At the HSE06 level, NaCdCl3 (R-3m) shows a calculated band-gap energy of 4.27 eV.

According to r²SCANh, SrCa2Ti2O7 (I4/mmm, No. 139) has a calculated band-gap energy of 3.13 eV.

At the r²SCAN+D4 level, GeBr2Cl (C2/m) shows a calculated band-gap energy of 3.27 eV.

According to HSE06, Tl4HgTe3 (I222) has a calculated band-gap energy of 0.51 eV.